First-principles data

rev-vdW-DF2 run on CH3NCH adsorbed on the Si-terminated NiSi2(111) surface finished: shortest C-Si distance (adsorbate C, surface Si) = 1.93 angstrom, shortest C-Ni distance (adsorbate C, surface Ni) = 2.06 angstrom, shortest N-Si distance (adsorbate N, surface Si) = 1.78 angstrom, d_max(C-H) within the adsorbate = 1.11 angstrom, d_max(C-N) within the adsorbate = 1.45 angstrom
rev-vdW-DF2 run on CH3C(CH2)(CH3)N adsorbed on Si-terminated hexagonal MoSi2(10-11) finished: shortest C-Si distance (adsorbate C, surface Si) = 1.95 angstrom, shortest N-Si distance (adsorbate N, surface Si) = 1.75 angstrom, shortest N-Mo distance (adsorbate N, surface Mo) = 2.07 angstrom, max. C-C bond length (adsorbate) = 1.58 angstrom, C–N bond length in the adsorbate = 1.50 angstrom
rev-vdW-DF2 run on CH2OH on the Ni/Si-terminated NiSi(010) surface (b < a < c setting) finished: shortest C-Si distance (adsorbate C, surface Si) = 1.95 angstrom, shortest O-Si distance (adsorbate O, surface Si) = 1.94 angstrom, C–H bond length in the adsorbate = 1.10 angstrom, C–O bond length in the adsorbate = 1.50 angstrom, O–H bond length in the adsorbate = 1.01 angstrom
RPBE run on clean C54-TiSi2(001) with adsorbed C2H4, coverage 0.64 per nm², intact (remark: the thin slab distorts; the surface is metastable, as it has a lower form) finished: shortest adsorbate–surface C–Si distance = 1.99 angstrom
rev-vdW-DF2 run on CHCHCHCC adsorbate on the silicon-terminated (111) face of CoSi2 already covered by 16.1 additional silicon atoms per square nanometer, 1.12 nm² cell finished: shortest C-Si distance (adsorbate C, surface Si) = 1.82 angstrom, max. C-C bond length (adsorbate) = 1.49 angstrom, d_max(C-H) within the adsorbate = 1.10 angstrom
rev-vdW-DF2 run on CH3CH(CH3)NHCCH adsorbed on the Co/Si-terminated CoSi(100) surface finished: shortest C-Si distance (adsorbate C, surface Si) = 1.89 angstrom, shortest C-Co distance (adsorbate C, surface Co) = 1.83 angstrom, max. C-C bond length (adsorbate) = 1.53 angstrom, d_max(C-N) within the adsorbate = 1.48 angstrom